We ran r2SCAN on MgHfMn2 in P1 (remark: the magnetic order is undecided) and found that its magnetic moment is 0.04 μB/atom.

When monoclinic GaNbO₆Ru in P2/c, monoclinic is calculated with r2SCAN, the volume is 10.6 Å³/atom.

When SrNd2Cu2O6 in I4/mmm is calculated with r2SCAN (remark: 4f levels left out), the calculated band gap is 0.65 eV.

We ran r2SCAN+rVV10 on Mn7As3 in C2 and found that its volume is 16.4 Å³/atom.

We ran PBEsol on tetragonal Cr₆Ga₄Pd in P4/mmm, tetragonal and found that its bulk modulus is 184 GPa.

We ran r2SCAN+rVV10 on trigonal Au₃KTe₂ in P3̄m1, trigonal and found that its formation energy is -0.32 eV/atom.

We ran r2SCAN on HfCrSn2 in Pbam and found that its largest atomic moment is 3.17 μB, its magnetisation is 0.00 T, its size of the spin polarisation at Fermi level is 0.00 % and its lead of parallel spins over the best other order is -59 meV per magnetic atom.

We ran HSE06 on Sr2N2S in I41/amd and found that its calculated band gap is 1.81 eV.

We ran r2SCAN on orthorhombic Mn₃Te₄ in Cmmm, orthorhombic and found that its density is 6.03 g/cm³, its cohesive energy is 3.15 eV/atom and its states at Fermi level is 0.327 per eV per atom.

When MgCr6Sn in Cmcm is calculated with r2SCAN, the largest atomic moment is 2.91 μB and the magnetisation is 0.00 T.

We ran r2SCAN+U on cubic MoO₃Pb in Fd3̄m, cubic and found that its largest atomic moment is 0.97 μB, its magnetisation is 0.24 T and its size of the spin polarisation at Fermi level is 92 %.

When LiNbO3-type NiO₃Pb (double counting: following, bands: r2scan, kelvin: 600) is calculated with r2SCAN+DMFT at 600 K, paramagnetic, the gap of the paramagnet by DMFT is 0.0 eV, the paramagnet's largest lasting local moment along one axis by DMFT is 1.85 μB and the largest instantaneous local moment along one axis by DMFT is 1.89 μB.